Simulation summary

At the r²SCAN+rVV10 level, the reaction Si-H + HBr → Si-Br + H2 of one molecule with one Si-H bond in hydrogenated a-SiCN containing 39 atom % H (Si36N22C28H54 supercell) (at one 1.5 Å bond picked for a low transition state, with the attacked Si bonded to 1 H, 2 N and 1 C, and the leaving H to 1 Si, at the transition state) (remark: the glass is a bond-switching model) shows an imaginary vibrational frequency with the remaining glass atoms frozen of 56 cm-1, a distance between the attacked Si and the leaving H of 2.40 angstrom, a distance from the molecule-derived Br to the attacked Si site of 3.58 angstrom, a distance d(Br–H) between the molecule's Br and the H being transferred of 2.28 angstrom and a distance between the leaving H and the transferred H of 0.77 angstrom.
According to r²SCAN+rVV10, the reaction Si-CH3 + H2S → Si-SH + CH4 of one molecule with one Si-CH3 bond in carbon-doped oxide (SiCOH) with two CH3 for every three Si (amorphous Si27C18O45H54 model) (at the top of the barrier for cleaving one typical 1.83 Å bond between the attacked Si center with 3 O and 1 C ligands and a leaving C connected to 3 H and 1 Si at 109, 110 and 113 degrees to that bond) (remark: the glass is a bond-switching model; other bonds change too) has an imaginary vibrational frequency with the remaining glass atoms frozen of 669 cm-1, a distance between the attacked Si and the leaving C of 2.12 angstrom, a distance from the molecule-derived S to the attacked Si site of 2.50 angstrom, a distance d(S–H) between the molecule's S and the H being transferred of 1.83 angstrom and a distance between the leaving C and the transferred H of 1.28 angstrom.
According to r²SCAN+rVV10, the reaction Si-H + CH3OH → Si-OCH3 + H2 of one molecule with one Si-H bond in hydrogenated amorphous silicon nitride (SiN:H) with 20% H (modelled as Si44N62H26) (at one 1.47 Å bond picked for a low transition state, with the attacked Si bonded to 1 H and 3 N, and the leaving H to 1 Si, at the transition state) (remark: the glass is a bond-switching model) has an imaginary vibrational frequency with the remaining glass atoms frozen of 1103 cm-1, a distance between the attacked Si and the leaving H of 1.70 angstrom, a distance from the molecule-derived O to the attacked Si site of 1.80 angstrom, a distance d(O–H) between the molecule's O and the H being transferred of 1.27 angstrom and a distance between the leaving H and the transferred H of 0.97 angstrom.